B5P3AsSb [#160], +3.6% shear strain between [1-100] and [0001]; DFT-r2SCAN; elastic strain energy: 6.635 meV per atom; shear stress: 4.384 GPa
ordered In0.2Al0.8As0.4Sb0.6 [#8], +1% uniaxial strain along [010]; PET-OMAD-S+D3(BJ) (machine-learned potential); elastic strain energy: 0.577 meV per atom; σ (uniaxial, tension positive): 0.715 GPa
MnGaGe [P4/nmm], -1.2% biaxial strain in the (100) plane; PET-OMat-S (machine-learned potential); elastic strain energy: 2.155 meV per atom; average in-plane stress (tensile positive): -1.992 GPa
ordered Zr0.75Ti0.25O2 [#215], -1.6% biaxial strain in the (001) plane; DFT-PBEsol; elastic strain energy: 7.757 meV per atom; average in-plane stress (tensile positive): -7.418 GPa